DFT results

| formula | symmetry | system | method | remark | theoretical band gap [eV] |
|---|---|---|---|---|---|
| barium zincate | P3_121 | - | HSE06 | - | 3.97 |
| YAP (yttrium orthoaluminate) | - | - | DD-r2SCANH | - | 8.65 |
| Be2Cd2HgSe5 | R3m | - | PBEsol | - | 0.26 |
| Co2RuSi2 | I4/mmm | under biaxial strain of +2% in the (001) plane | optB88-vdW | - | 0.00 |
| ordered ScAl0.5In0.5O3 | P2_1/c | - | WC | - | 4.22 |
| LiMoOsGa | F-43m | on the lattice of LiMoOsAl | mBEEF | - | 0.00 |
| HfTiP | P-62m | - | revTPSS | - | 0.00 |
| ordered MgSe0.5Te0.5 | R-3m | - | HSE06 | - | 1.14 |
| Cu2MnSnSSe3 | Cm | - | HSE06 | doubtful | 0.88 |
| ZrSi2C3 | Imm2 | - | GW (G₀W₀@r2SCAN) | - | 0.84 |
| SrHOI | P6_3mc | pressure: 1.5 GPa | r2SCANh | - | 4.87 |
| ordered Sr0.5Ca0.5Cd2O3 | C2 | - | M05 | - | 3.14 |